{"compound": "cubic tungsten (W)", "space_group": "Im-3m", "system": "silver atoms randomly occupying tungsten lattice sites, N_defects/N_sites = 3.0/100", "method": "DFT-PBEsol", "DOS at E_F [states/(eV atom)]": 0.48}
{"compound": "amorphous Al2O3 film on amorphous InGaZnO4", "system": "O vacancy (charge 0; 0.2 Å into the amorphous InGaZnO4 from the interface; nearest its centre are Ga at 1.5 Å, Zn at 1.6 Å and Al at 2.2 Å) in a stack", "method": "PBEsol on HSE06 geometries", "remark": "atoms' shifts narrowly missed their lab check; one small model of the interface", "Ga 2p ΔBE due to the defect (initial state, single atom, r = 1.5 Å from the defect centre) [eV]": -0.01, "Zn 2p ΔBE due to the defect (initial state, single atom, r = 1.6 Å from the defect centre) [eV]": 0.60, "Al 2p ΔBE due to the defect (initial state, single atom, r = 2.2 Å from the defect centre) [eV]": 0.13, "O 1s ΔBE due to the defect (initial state, single atom, r = 2.3 Å from the defect centre) [eV]": 0.00, "O 1s ΔBE due to the defect (initial state, single atom, r = 2.5 Å from the defect centre) [eV]": 0.52, "Al 2p ΔBE due to the defect (initial state, single atom, r = 2.6 Å from the defect centre) [eV]": 0.02}
{"compound": "aqueous complexation of [Y(C2O4)(H2O)7]⁺ by C2O4²⁻ yielding [Y(C2O4)2(H2O)4]⁻ + 3 H2O", "system": "ligand, in any protonation state: oxalate", "method": "ωB97M-V/SMD//B3LYP-D4 with 12 explicit outer waters", "remark": "this method missed its lab check; the method's mean absolute error on like measurements is 2.5 log units", "base-10 logarithm of the binding constant K at 25 °C": 5.6, "standard Gibbs free energy of reaction at 25 °C [kJ mol⁻¹]": -32.0}
{"compound": "amorphous In-Zn-O with In:Zn = 1:5", "system": "Zn atom (bonded to 4 O; to 5 O without the defect; 2.34 Å from the defect) at an O vacancy holding one H (charge +1; as H on metal; the missing O was bonded to 2 In and 2 Zn; nearest metals Zn at 2.0 Å, In at 2.2 Å, Zn at 2.3 Å, In at 2.4 Å and In at 2.8 Å)", "method": "DFT-r2SCAN", "remark": "such values missed their lab check; a learned potential made the glass", "nuclear quadrupole coupling constant C_Q of ⁶⁷Zn [MHz]": 15.9, "quadrupole asymmetry parameter η": 0.27}
{"compound": "an extra Sn atom in amorphous Ta50Si20N30", "system": "relaxed from the largest voids, mean over sites", "method": "DFT-r2SCAN", "remark": "this method missed its lab check; a learned potential made the glass; an estimate, as the glass settled further at some sites; single hops understate the barrier to diffusion", "saddle-point solution energy of the lowest-barrier hop vs. bulk Sn [eV]": 3.71}
{"compound": "theta-alumina", "system": "magnesium substitutional on aluminum paired with a magnesium substitutional on aluminum, charge 0, spin 1, on the Al site with 6 O at a mean 1.93 Å and the Al site with 6 O at a mean 1.93 Å, about Ci symmetry, nucleus: O with 3 Al at 1.76 to 1.89 Å, 2.95 Å from the atom with the most spin, mean of 2 alike", "method": "DFT-HSE06", "p-orbital spin population in the atom's PAW sphere [electrons]": 0.025}
{"compound": "unmodified NiAl (110) surface", "system": "ordered monolayer of the phosphonic acid C8H19O3P (R-PO(OH)2 → RPO3H* + ½ H2, R = octyl), 3.46 molecules per square nanometre, with 2 in the computational cell", "method": "r2SCAN+rVV10 on rev-vdW-DF2 geometries", "remark": "this kind of calculation missed its lab check; such changes were mostly too negative", "WF shift vs. uncoated substrate [eV]": -1.77}
{"compound": "(100) face of silicon, 2×1 reconstructed and covered with one hydrogen per dimer atom, after 6.8 hydrogen atoms per square nanometer are swapped for iodine", "system": "recoil ejection of SiI from the surface, individual trajectory after a 27.43 eV surface-normal kick toward the vacuum on SiI as a whole, linked to the slab by 3 Si–Si bonds, its Si located 2.45 Å below the uppermost atom, 1.18 nm² cell at 0 K", "method": "r2SCAN molecular dynamics", "potential energy change at 67.3 fs [eV]": 7.26, "potential energy change at 77.73 fs [eV]": 7.89, "potential energy change at 88.36 fs [eV]": 8.39, "potential energy change at 134.21 fs [eV]": 9.19, "potential energy change at 147.35 fs [eV]": 9.27}
{"compound": "reaction Mo(C6H6)2* + O* → Mo(C6H6)* + cyclo[CH(O)CHCHCHCHCH]* on Mo(111)", "method": "r2SCAN+rVV10//rev-vdW-DF2", "remark": "the same calculation in rev-vdW-DF2 missed its lab check; the path may rise further; only an estimate, as no saddle converged", "E_a relative to separately adsorbed reactants [eV]": 0.85}
{"compound": "amorphous Si2N2O terminated with 1.7 NH2, 3.4 OH and 3.4 NH per nm²", "system": "C atom (in CF2; bonded to 2 F, and to N and Si of the surface) of reacted CF2 (inserted into a surface Si-N bond), 0.85 nm⁻² coverage", "method": "HSE06 ΔSCF on r2SCAN+rVV10 geometries", "remark": "not checked against measurements; one small patch, and a learned potential made the glass; the surface is metastable, as it has a lower form; other products may be lower", "C 1s XPS peak shift in binding energy, referenced to C with 2 bonded F neighbours in CF2 vapour [eV]": -4.34}
{"compound": "monoclinic IGZO (InGaZnO4)", "space_group": "P2/m", "system": "vanadium substitutional on gallium, Ga and Zn ordered in rows, charge 0, spin 1, about Cs symmetry, nucleus: O with 1 V at 1.89 Å, 2 Zn at 1.98 Å and 1 Ga at 2.15 Å, 1.89 Å from the atom with the most spin", "method": "DFT-HSE06", "smallest-magnitude principal value of the ¹⁷O hyperfine tensor [MHz]": -1.04, "intermediate-magnitude principal value of the ¹⁷O hyperfine tensor [MHz]": 4.60, "oxygen-17 hyperfine interaction tensor eigenvalue farthest from zero [MHz]": 6.21, "core-polarization contribution to the ¹⁷O isotropic hyperfine coupling constant [MHz]": -0.41}
{"compound": "amorphous Ga-Zn-O with Ga:Zn = 5:1", "system": "Ga atom (with a share of the trapped electrons; neighbours O at 1.87, 1.87 and 1.91 Å; nearest metal Ga at 2.41 Å; 1.45 Å from the defect) at an O vacancy (charge 0; the missing O was bonded to 2 Ga and 1 Zn; nearest metals Ga at 1.4 Å, Ga at 1.6 Å, Zn at 2.3 Å, Ga at 2.8 Å and Ga at 3.2 Å)", "method": "r2SCAN ΔSCF", "remark": "not checked against measurements; a learned potential made the glass", "ΔE_B(Ga 2p) with respect to the pristine-film Ga average [eV]": -0.34}